Computed values

At the r2SCAN+rVV10 shifted to the HSE06 gap level, the cesium cerium silver telluride Cs2CeAg2Te4 in C2/m, #12 shows a refractive index n (λ → ∞) of 2.75, a high-frequency dielectric constant of 7.59, a 589 nm refractive index of 2.81, a zero-frequency electronic birefringence Δn(0) of 0.438, a birefringence value (Δn) at λ = 589 nm of 0.181 and a direct absorption onset at α = 1 μm⁻¹ of 1.11 eV.